First-principles data

formula, symmetry, theory, lowest zone-center optical phonon frequency (negative if imaginary) [cm-1]
ordered AlSb0.5As0.5, "P-4m2, No. 115", LDA, 76.77